First-principles data

Formula & Symmetry & Functional & Calculated optical energy gap from BSE on top of G0W0 [eV] & Lowest zero-momentum exciton energy E$_{X}$ (G0W0/BSE) [eV] & Calculated excitonic binding energy entering the optical bandgap [eV] \\
\hline
TlBaF$_{5}$ & Pmn2$_{1}$, No. 31 & G0W0 with the Bethe-Salpeter equation (from r²SCAN) & 4.72 & 4.72 & 0.79 \\